InAs(110) clean surface, neutral Te atom on As's site, lateral cell area of 1.57 nm²; r2SCAN+rVV10; mean Te–host bond length with Te in the top atomic layer: 2.87 Å; ⟨d(Te–host)⟩ for Te in atomic layer 2: 2.89 Å; ⟨d(Te–host)⟩ for Te in atomic layer 3: 2.90 Å; average bond length between Te and its host neighbors in the fourth atomic layer: 2.88 Å; average bond length between a Te atom in the sixth atomic layer and its host neighbors: 2.88 Å
clean Ge(001)-2×1, neutral Te atom on Ge's site, 1.28 nm² cell; r2SCAN+rVV10 (remark: includes a rearrangement of the surface; the dopant has lost some of that site's bonds); mean bond length of Te to its host neighbors in the fourth layer below a dimer row: 2.67 Å